According to PET-OMat-S (machine-learned potential), NbW2AlN4 (P3m1) has a lowest optical phonon frequency at Γ (imaginary shown as negative) of 42.09 1/cm.
At the SevenNet-l3i5+D3(BJ) (machine-learned potential) level, a neutral Ti self-interstitial in TiMg$_6$O$_8$ (Fm$\bar{3}$m) (30-atom cell, from the pure elements) shows a formation energy of 0.33 eV.